According to GGA-PBEsol, CoMn$_3$ in Pmmm, orthorhombic (remark: doubtful) has a lattice constant a of 2.451 Å, a lattice constant b of 3.449 Å, a lattice constant c of 4.918 Å, a density of 8.938 g/cm³ and a mean distance to the nearest neighbour of 2.443 Å.
At the N12 level, BCHf$_2$ in Amm2, orthorhombic shows a volume of 12 Å³/atom.
According to r2SCAN meta-GGA, Ag$_3$Hf$_2$Pd in P4mm, tetragonal has a resistivity at 300 K of 40 μΩ cm.
According to B3LYP, Al$_2$Ga$_3$N$_6$Sc in P-4m2, tetragonal has a calculated smallest direct gap of 4.232 eV.